Calculated properties

DD-PBE0 on HSE06 geometries gives the Mg$_{Al}$-Mg$_{Al}$ complex in theta-Al$_{2}$O$_{3}$ [C2/m, no. 12] (charge +1, spin 3/2, on the Al site with 4 O at a mean 1.77 Å and the Al site with 6 O at a mean 1.93 Å, about C1 symmetry, nucleus: Mg with 4 O at 1.85 to 1.93 Å, part of the defect, 1.91 Å from the atom with the most spin) (remark: the isotropic part lacks core polarization) an isotropic ²⁵Mg hyperfine coupling a of 3.31 MHz and an axial ²⁵Mg hyperfine coupling b (A∥ = a + 2b) of -0.07 MHz. r²SCAN on HSE06 geometries gives the Ti$_{Mg}$-Ga$_{Mg}$ complex in B1 MgO (charge 0, spin 1/2, about C2v symmetry, nucleus: Mg with 6 O at 2.01 to 2.12 Å, 5.0 Å from the atom with the most spin, mean of 2 alike) (remark: this charge is never the stable one; the isotropic part lacks core polarization) an isotropic ²⁵Mg hyperfine coupling a of 0.80 MHz and an axial ²⁵Mg hyperfine coupling b (A∥ = a + 2b) of -0.04 MHz. DD-PBE0 on HSE06 geometries predicts that Mg on Al's site next to O on N's site in wurtzite AlN [P63mc] (charge +1, spin 1/2, about Cs symmetry, nucleus: Mg with 3 N at 1.98 to 2.21 Å and 1 O at 2.02 Å, part of the defect, 2.21 Å from the atom with the most spin) (remark: the isotropic part lacks core polarization) has an isotropic ²⁵Mg hyperfine coupling a of 10.4 MHz and an axial ²⁵Mg hyperfine coupling b (A∥ = a + 2b) of -2.03 MHz.